DFT results

crystal & space group & system & functional & remark & result & observed \\
\hline
LuN2 & Fm-3m & - & PET-OMat-S (machine-learned potential) & - & wavenumber of the lowest-lying optical phonon at the Brillouin zone centre (negative if imaginary) 309.6 cm⁻¹ & - \\
CaF2 & Fm-3m & at 4 GPa & DFT (PBE) & - & electron effective mass 0.56 m_e & - \\
Pb2CdTe3 & P-3m1 & - & DFT (r2SCAN) & - & electron effective mass 0.18 m_e & - \\
B1 CsF & - & 6 GPa & GW (G0W0@PBE) & - & calculated VBM–CBM gap 8.2 eV & CsF (rock salt, Fm-3m) at ambient pressure: band gap = 9.8 eV (mostly low-temperature values) \\
sulvanite NbCu3Se4 & P-43m, #215 & - & DFT (r2SCAN) & - & electron effective mass 1.07 m_e & - \\
HgNa2O2 & I4/mmm, #139 & - & mBJ & doubtful & directional harmonic mean hole mass ⟨1/mh*⟩⁻¹ 2.977 m_e & - \\
Hf2TaC3 & P-3m1 & - & PET-OMAD-S (machine-learned potential) & - & B0 255 GPa & - \\
CuAgSb2 & P-3m1, #164 & - & DFT (PBEsol) & without LO-TO splitting & maximum zone-center phonon frequency (no LO-TO splitting) 192 cm⁻¹ & - \\